Simulation summary

## W (Im-3m), N interstitial at a ⟨100⟩ edge dislocation, Burgers vector b = ⟨100⟩, ξ = ⟨011⟩, glide on (011), linear defect density of 1 per 8.9 Å
PBEsol results
distance from N to its nearest atom (in the bulk): 1.92 Å
Löwdin charge of N (in the bulk): -0.62 e